| compound | system | method | remark | result |
|---|---|---|---|---|
| a-SiO₂ slab with 4.1 surface OH per nm² | reaction [C2H3O2]* + MoOF4 → F* + [C2H3O2]MoOF3 at a full inhibitor layer of acetic acid (bound by AcOH + OH* → C2H3O2* + H2O; 3.4 per nm²), less one molecule per cell,, in-plane cell area 1.45 nm², pressure of the gas 10 Pa | transition-state theory on ωB97M-V//r²SCAN+rVV10 | not checked against measurements; from a constrained structure, not a true saddle; one patch of a glass that a learned potential made; the slab has a lower form; with estimated vibrations | log10 of the site-normalised net rate (s⁻¹) at 250 °C, parallel reactions not considered 3.3; log10 of the site-normalised net rate (s⁻¹) at 400 °C, parallel reactions not considered 2.4; log10 of the site-normalised net rate (s⁻¹) at 550 °C, parallel reactions not considered 1.9 |
| polar orthorhombic (Pca21) ZrO2 with Al on 6.25% of the cation sites, compensating vacancies on 1.56% of the O sites and uncompensated vacancies on 1.56% of the O sites | stress-free, one quasi-random Zr30Al2O62 cell | hybrid DFT (HSE06) | not checked against measurements | mean strain-clamped static permittivity, electronic plus ionic 25.9; tr(ε_∞)/3 4.76; clamped static relative permittivity along a (long axis) 20.9; static relative permittivity ε_r along the b axis at constant strain 27.0; κ along the polar axis c (static, fixed strain) 29.9 |